First-principles data

Ir-193 Mossbauer data on AgIrO6Te (space group P-31c) was studied in DFT-r2SCAN, where its isomeric shift of iridium referred to Ir metal equals -0.29 mm/s.
Within DFT-r2SCAN, Ir-193 Mossbauer data on IrTa3 (space group Pm-3n) is found to have an isomeric shift of iridium referred to Ir metal of 1.39 mm/s and an Ir quadrupole splitting of 0.00 mm/s.
Within DFT-r2SCAN, the 193Ir Mössbauer spectrum of La4Ir (space group I41/amd) is found to have an isomeric shift of iridium referred to Ir metal of 3.12 mm/s.
Within DFT-r2SCAN, Ir-193 Mossbauer data on Au5Ir2La4 (space group P2/m) is found to have an isomeric shift of iridium referred to Ir metal of 1.83 mm/s.
Within DFT-r2SCAN, Ir-193 Mossbauer data on Ba2In6Ir (space group P-3m1) is found to have an isomeric shift of iridium referred to Ir metal of -0.35 mm/s.
The 193Ir Mössbauer spectrum of La2ZrIrP2O2 (space group P-4m2) was studied in DFT-r2SCAN, where its isomeric shift of iridium referred to Ir metal equals -0.62 mm/s.
Within DFT-r2SCAN, the 193Ir Mössbauer spectrum of Y3RhIr2 (space group Cmmm) is found to have an isomeric shift of iridium referred to Ir metal of 1.46 mm/s.
Within DFT-r2SCAN, Ir-193 Mossbauer data on AlIrRh6 (space group P4/mmm) is found to have an isomeric shift of iridium referred to Ir metal of 0.73 mm/s.
Ir-193 Mossbauer data on In3IrNi2Y3 (space group P-62m) was studied in DFT-r2SCAN, where its isomeric shift of iridium referred to Ir metal equals 0.53 mm/s.
Within r2SCAN+rVV10, Ir-193 Mossbauer data on Br6CrIr (space group C2) is found to have an isomeric shift of iridium referred to Ir metal of -1.87 mm/s.
Within DFT-r2SCAN, Ir-193 Mossbauer data on IrLa6Ru (space group R-3) is found to have an isomeric shift of iridium referred to Ir metal of 3.86 mm/s.
Within DFT-r2SCAN, Ir-193 Mossbauer data on CaCrIrO6 (space group P-31c) is found to have an isomeric shift of iridium referred to Ir metal of 0.63 mm/s.
Within DFT-r2SCAN, Ir-193 Mossbauer data on InIr4Sn6 (space group I-42m) is found to have an isomeric shift of iridium referred to Ir metal of -0.77 mm/s.
Within DFT-r2SCAN, Ir-193 Mossbauer data on Al2Ir3Y (space group P6/mmm) is found to have an isomeric shift of iridium referred to Ir metal of 0.29 mm/s.
Within r2SCAN+rVV10, Ir-193 Mossbauer data on IrSe2TeY4 (space group P2/m) is found to have an isomeric shift of iridium referred to Ir metal of 3.14 mm/s.
Within DFT-r2SCAN, Ir-193 Mossbauer data on IrLaP (space group I41md) is found to have an isomeric shift of iridium referred to Ir metal of 0.62 mm/s.